DFT results

compound  space group  system  theory  remark  result
delafossite LaCuO2  R-3m  Cd substituting for Cu, 25% Cd  HSE  doubtful: the cell isn't fully relaxed  calculated widest gap near the Fermi level 1.933 eV; calculated gap between filled and empty levels 0.360 eV; net spin moment of the cell 1 μB; largest spin moment on one atom 0.155 μB
Sc2S3  -  bismuth incorporated on the sulfur sublattice (3-fold site) in a sheet, on 1 of 21 sublattice sites  LDA  -  net spin moment of the cell 1 μB; largest spin moment on one atom 0.546 μB
(11-20) BaPdAg2 surface  R-3m  9.3 Å thick film  rev-vdW-DF2  -  density of states within about 0.2 eV of the Fermi level 0.523 states/eV per atom
Cs8AgAuBr6  Immm  -  r²SCAN  doubtful  hole mass (harmonic mean over directions) 2.372 m_e